Calculations on N2H4(ads) → NH2NH(ads) + H(ads) on Ir(111) at a F precoverage of 7.8 nm⁻² (1.03 nm² cell) with harmonic transition-state theory on RPBE//rev-vdW-DF2 (remark: the barrier may be too high, as the path starts above the reactants' lowest state) yield a log10 k_fwd (s⁻¹) at 200 °C of -2.9, a log10 k_fwd (s⁻¹) at 300 °C of 0.0, a log10 k_fwd (s⁻¹) at 400 °C of 2.0 and a log10 of the site-normalized backward rate constant in s⁻¹ at unit coverages, 300 °C of 3.8.
Calculations on the elementary step HI* + Cl* ⟶ HCl* + I* on Cl-precovered Mo(110) at 8.9 Cl per nm² (1.12 nm² cell) with harmonic transition-state theory on optB88-vdW//rev-vdW-DF2 (remark: the same calculation in rev-vdW-DF2 missed its lab check on clean surfaces' barriers) yield a log10 of the forward rate constant in s⁻¹ at 200 °C, per site at unit coverages of 4.3, a log10 of the forward rate constant in s⁻¹ at 300 °C, per site at unit coverages of 5.6 and a log10 of the forward rate constant in s⁻¹ at 400 °C, per site at unit coverages of 6.5.